When F on As's site in zinc-blende GaAs [F-43m] (charge +1, spin 1/2, about Cs symmetry) is calculated with r2SCAN on HSE06 geometries (remark: this charge is never the stable one), the total spin-up minus spin-down population of the As atoms is 0.29 electrons, the total spin-up minus spin-down population of the F atoms is 0.08 electrons and the total spin-up minus spin-down population of the Ga atoms is 0.64 electrons.

We ran HSE06 on an arsenic atom occupying a silicon lattice site neighboring a vacancy on the silicon sublattice in α-quartz SiO2 [P3221] (charge state 0, total spin 1/2, approximate point group C1) and found that its total spin-up minus spin-down population of the As atoms is 0.00 electrons, its total spin-up minus spin-down population of the O atoms is 0.99 electrons and its total spin-up minus spin-down population of the Si atoms is 0.01 electrons.